1. low-density amorphous InGaZnO4 (5.24 g/cm³), O atom (of a hydroxyl; neighbours In at 2.22 Å (which has 5 O), In at 2.23 Å (6 O), In at 2.41 Å (3 O); H at 0.972 Å; 0.97 Å from the defect) at interstitial H (charge -1; as a hydroxyl; nearest metals In at 2.5 Å, In at 2.7 Å, Zn at 2.8 Å, In at 2.8 Å and In at 3.1 Å): HSE06 on r2SCAN geometries (remark: such values missed their lab check; a learned potential made the glass; metals trap two of the electrons, and in HSE06 such forms are almost never as stable as charge +1; includes a lasting rearrangement of the glass) C_Q (e²qQ/h) of ¹⁷O -6.18 MHz, quadrupolar asymmetry parameter η_Q 0.18
2. amorphous In-Ga-Zn-O (In:Ga:Zn = 1:1:2), O atom (bonded to 2 In and 2 Zn; 2.73 Å from the defect) at an O vacancy holding two H (charge +2; as one H on metal and a hydroxyl; the missing O was bonded to 1 In, 1 Ga and 2 Zn; nearest metals In at 2.0 Å, Zn at 2.2 Å, Zn at 2.4 Å, Ga at 2.6 Å and Zn at 3.5 Å): HSE06 on r2SCAN geometries (remark: such values missed their lab check; a learned potential made the glass; includes a lasting rearrangement of the glass) C_Q (e²qQ/h) of ¹⁷O -1.91 MHz
3. amorphous In-Ga-Zn oxide (In:Ga:Zn = 2:3:1), O atom (bonded to 1 In and 2 Ga at 1.83 to 2.16 Å), defect-free, quenched sample 1: r2SCAN meta-GGA (remark: such values missed their lab check; a learned potential made the glass; the sign means little, as η is near 1) C_Q (e²qQ/h) of ¹⁷O 3.70 MHz, quadrupolar asymmetry parameter η_Q 0.93
4. amorphous In-Ga-Zn-O (In:Ga:Zn = 2:2:1), O atom (bonded to 1 In and 2 Ga; 2.81 Å from the defect) at interstitial H (charge -1; as H on metal; nearest metals In at 1.9 Å, In at 2.0 Å, Ga at 2.6 Å, Ga at 3.1 Å and In at 3.1 Å): HSE06 on r2SCAN geometries (remark: such values missed their lab check; a learned potential made the glass; usually not the lowest form at this charge; the sign means little, as η is near 1) C_Q (e²qQ/h) of ¹⁷O -4.79 MHz
5. amorphous In-Ga-Zn-O (In:Ga:Zn = 1:3:2), O atom (bonded to 1 In and 2 Ga; 3.20 Å from the defect) at interstitial H (charge -1; as a hydroxyl; nearest metals Ga at 2.4 Å, Ga at 2.5 Å, Ga at 2.5 Å, Ga at 2.7 Å and In at 3.3 Å): HSE06 on r2SCAN geometries (remark: such values missed their lab check; a learned potential made the glass; it may ionize in a larger cell; metals trap two of the electrons, and in HSE06 such forms are almost never as stable as charge +1) C_Q (e²qQ/h) of ¹⁷O 6.09 MHz
6. amorphous In-Zn mixed oxide with a molar In-to-Zn ratio of 1:3, O atom (bonded to 1 In and 3 Zn; 2.84 Å from the defect) at an O vacancy holding one H (charge +1; as H on metal; the missing O was bonded to 1 In and 3 Zn; nearest metals Zn at 1.7 Å, In at 2.1 Å, Zn at 2.2 Å, Zn at 2.5 Å and Zn at 3.1 Å): HSE06 on r2SCAN geometries (remark: such values missed their lab check; a learned potential made the glass) C_Q (e²qQ/h) of ¹⁷O 3.02 MHz
7. amorphous In-Ga-Zn-O (In:Ga:Zn = 2:1:1), O atom (bonded to 1 In and 2 Ga at 1.85 to 2.16 Å), quenched sample no. 5, free of defects: LAK on r2SCAN geometries (remark: such values missed their lab check; a learned potential made the glass; the sign means little, as η is near 1) C_Q (e²qQ/h) of ¹⁷O 4.85 MHz
8. amorphous In-Ga mixed oxide with a molar In-to-Ga ratio of 2:1, O atom (bonded to 4 In at 2.16 to 2.27 Å), quenched sample no. 1, free of defects: LAK on r2SCAN geometries (remark: such values missed their lab check; a learned potential made the glass) C_Q (e²qQ/h) of ¹⁷O 2.99 MHz
9. amorphous In-Ga-Zn oxide (In:Ga:Zn = 1:1:4), O atom (bonded to 3 In and 1 Zn; 3.82 Å from the defect) at interstitial H (charge +1; as a hydroxyl; nearest metals Zn at 2.5 Å, Zn at 2.5 Å, In at 2.6 Å, Zn at 2.7 Å and In at 2.7 Å): HSE06 on r2SCAN geometries (remark: such values missed their lab check; a learned potential made the glass; includes a lasting rearrangement of the glass) C_Q (e²qQ/h) of ¹⁷O 2.69 MHz
10. amorphous In-Ga-Zn oxide (In:Ga:Zn = 5:1:3), O atom (bonded to 1 In, 1 Ga and 2 Zn at 1.88 to 2.48 Å), defect-free, quenched sample 4: HSE06 on r2SCAN geometries (remark: such values missed their lab check; a learned potential made the glass) C_Q (e²qQ/h) of ¹⁷O -1.56 MHz
11. amorphous In-Ga-Zn oxide (In:Ga:Zn = 1:4:1), O atom (bonded to 1 In, 1 Ga and 1 Zn; 3.32 Å from the defect) at interstitial H (charge +1; as a hydroxyl; nearest metals Ga at 2.4 Å, Ga at 2.6 Å, In at 2.6 Å, Ga at 2.8 Å and Ga at 2.9 Å): HSE06 on r2SCAN geometries (remark: such values missed their lab check; a learned potential made the glass; includes a lasting rearrangement of the glass) C_Q (e²qQ/h) of ¹⁷O 5.44 MHz
12. amorphous In-Ga-Zn-O (In:Ga:Zn = 4:2:3), O atom (bonded to 2 In and 1 Ga; 2.52 Å from the defect) at interstitial H (charge -1; as H on metal; nearest metals In at 1.7 Å, In at 2.1 Å, Zn at 2.9 Å, Ga at 3.0 Å and In at 3.1 Å): LAK on r2SCAN geometries (remark: such values missed their lab check; a learned potential made the glass; usually not the lowest form at this charge) C_Q (e²qQ/h) of ¹⁷O 3.89 MHz
13. amorphous Ga-Zn oxide (Ga:Zn = 1:1), O atom (of a hydroxyl; neighbours Ga at 1.87 Å (which has 4 O), Ga at 2.06 Å (5 O); H at 0.972 Å; 0.97 Å from the defect) at interstitial H (charge +1; as a hydroxyl; nearest metals Ga at 2.4 Å, Ga at 2.4 Å, Ga at 2.9 Å, Ga at 3.1 Å and Ga at 3.7 Å): r2SCAN meta-GGA (remark: such values missed their lab check; a learned potential made the glass) C_Q (e²qQ/h) of ¹⁷O 7.25 MHz, quadrupolar asymmetry parameter η_Q 0.69
14. amorphous In-Ga-Zn oxide (In:Ga:Zn = 3:1:1), O atom (bonded to 2 In, 1 Ga and 1 Zn; 2.24 Å from the defect) at an O vacancy (charge +2; the missing O was bonded to 2 In and 2 Zn; nearest metals Zn at 2.2 Å, In at 2.4 Å, In at 2.5 Å, Zn at 2.7 Å and Ga at 3.4 Å): LAK on r2SCAN geometries (remark: such values missed their lab check; a learned potential made the glass) C_Q (e²qQ/h) of ¹⁷O -3.22 MHz
15. amorphous Ga2O3, O atom (bonded to 3 Ga; 2.94 Å from the defect) at an O vacancy (charge 0; the missing O was bonded to 3 Ga; nearest metals Ga at 1.3 Å, Ga at 1.7 Å, Ga at 3.0 Å, Ga at 3.2 Å and Ga at 3.3 Å): HSE06 on r2SCAN geometries (remark: such values missed their lab check; a learned potential made the glass; includes a lasting rearrangement of the glass) C_Q (e²qQ/h) of ¹⁷O 5.28 MHz